Computed values

The reaction [C2H5S2]* + Ru(tmm)(CO)3 → [C2H5S2]Ru(tmm)(CO)2* + CO (Ru(tmm)(CO)3 = tricarbonyl(trimethylenemethane)ruthenium) at a full inhibitor layer of 1,2-ethanedithiol (bound by ethanedithiol + NH2* → C2H5S2* + NH3; 3.4 per nm²), less one molecule per cell, on amorphous Si3N4 with surface densities of 4.3 NH2 and 4.3 NH per nm² (1.16 nm² surface unit cell) was studied in r2SCAN+rVV10 (remark: not checked against measurements; its edge-sharing tetrahedra may be unusually reactive; one patch of a glass that a learned potential made; the reference layer relaxed to a lower form; the slab has a lower form), where its reaction energy with the products still adsorbed, referenced to the separated reactants equals 0.34 eV and its net reaction energy with reactants and products at infinite separation equals 0.48 eV.
Within transition-state theory on HSE06-D3(BJ)//r2SCAN+rVV10, MoO2Cl2 adsorbed on a full inhibitor layer of phenylphosphonic acid (bound by PhPO3H2 + OH* → PC6H6O3* + H2O; 3.4 per nm²), less one molecule per cell, on OH-terminated amorphous SiO2 (4.1 OH nm⁻²) (1.45 nm² surface unit cell) (remark: not checked against measurements; one patch of a glass that a learned potential made; the slab has a lower form; with estimated vibrations) is found to have an Arrhenius E_des for intact molecular desorption at 400 °C of 1.52 eV, a log10(k_des/s⁻¹) for molecular desorption at 250 °C of 3.5, a log10(k_des/s⁻¹) for molecular desorption at 400 °C of 6.7 and a log10(k_des/s⁻¹) for molecular desorption at 550 °C of 8.8.
RuO4 adsorbed on a full inhibitor layer of octylphosphonic acid (bound by OctPO3H2 → PC8H18O3* + ½ H2; 5.7 per nm²) on clean Ru(0001) surface (10 Pa gas pressure, 1.57 nm² cell) was studied in transition-state theory on r2SCAN+rVV10 (remark: not checked against measurements; with estimated vibrations), where its log10 of the equilibrium fractional coverage by the intact molecule at 250 °C, ignoring reactions equals -3.2.
The reaction [C6H5N]H* + Hf(NMe2)4 → [C6H5N]Hf(NMe2)3* + HNMe2 (Hf(NMe2)4 = tetrakis(dimethylamido)hafnium) at a full inhibitor layer of aniline (bound by aniline + OH* → C6H6N* + H2O; 4.6 per nm²), less one molecule per cell, on HfO2(-111) (monoclinic, hydroxylated, terminal OH 2.3/nm², bridging OH 2.3/nm²) (10 Pa gas pressure, 1.31 nm² cell) was studied in transition-state theory on rev-vdW-DF2//r2SCAN+rVV10 (remark: not checked against measurements; from a constrained structure, not a true saddle; with estimated vibrations), where its log k (base 10, k in s⁻¹) for the surface reaction from the adsorbed state at 250 °C equals -33.9.
Within optB88-vdW//r2SCAN+rVV10, the reaction [C5H7O2]* + Ru(PhEt)(Et-chd) → [C5H7O2]Ru(PhEt)* + Et-chd (Ru(PhEt)(Et-chd) = (1-ethyl-1,4-cyclohexadiene)(ethylbenzene)ruthenium) at a full inhibitor layer of acetylacetone (enol) (bound by Hacac → C5H7O2* + ½ H2; 2.7 per nm²), less one molecule per cell, on clean Cu(111) surface (1.48 nm² surface unit cell) (remark: not checked against measurements) is found to have a net reaction energy with reactants and products at infinite separation of -0.42 eV.
Within transition-state theory on optB88-vdW//r2SCAN+rVV10, W(CO)6 adsorbed on a full inhibitor layer of butanethiol (bound by BuSH → C4H9S* + ½ H2; 6.1 per nm²) on clean W(110) surface (10 Pa gas pressure, 1.48 nm² cell) (remark: not checked against measurements; with estimated vibrations) is found to have a log10 of the equilibrium fractional coverage by the intact molecule at 250 °C, ignoring reactions of -9.3.
Within transition-state theory on rev-vdW-DF2//r2SCAN+rVV10, the reaction [C2H5S2]* + MoCl5 → Cl* + [C2H5S2]MoCl4* at a full inhibitor layer of 1,2-ethanedithiol (bound by ethanedithiol → C2H5S2* + ½ H2; 3.4 per nm²) on pristine (100) surface of TiN (10 Pa gas pressure, 1.78 nm² cell) (remark: not checked against measurements; its electronic state is in doubt; the adsorbed precursor is ionized, so this holds only at about one per cell; the product can fall back, so it assumes a further step that takes 1 s; the reference layer relaxed to a lower form; with estimated vibrations) is found to have a log10 of the net rate per site in s⁻¹ at 250 °C, ignoring competing reactions of -2.7, a log10 of the net rate per site in s⁻¹ at 400 °C, ignoring competing reactions of -5.1 and a log10 of the net rate per site in s⁻¹ at 550 °C, ignoring competing reactions of -6.9.